| compound | space group | case | functional | remark | static dielectric constant ε_0 | measured |
|---|---|---|---|---|---|---|
| orthorhombic CsO (cesium oxide) | Immm | - | PBEsol | - | 8 | - |
| MgScGaSnN4 | Pm | +3.6% biaxial strain in the (100) plane | PBEsol | doubtful | 13 | - |
| orthorhombic ScGaAlN3 (scandium gallium aluminum nitride) | Imm2 | under biaxial strain of -1% in the (001) plane | PBE | - | 53 | - |
| HfO2 | P42/nmc | - | PBEsol | - | 54 | HfO2 (phase not stated): static permittivity 25 (bulk value) |